DFT results

[HSE06+SOC] InGaAs (12.5% In)–GaAsP (31.25% P) heterointerface, pseudomorphic on GaAs(001): CBO (second layer relative to the first layer) = 0.318 eV, VBO (first layer relative to the second layer) = 0.143 eV, calculated energy gap of the first layer = 1.09 eV, calculated energy gap of the second layer = 1.55 eV
[HSE06+SOC] Si0.625Ge0.375/Si0.8125Ge0.1875 on Si(001): CBO (second layer relative to the first layer) = -0.0697 eV, VBO (first layer relative to the second layer) = 0.194 eV, calculated energy gap of the first layer = 0.856 eV, calculated energy gap of the second layer = 0.980 eV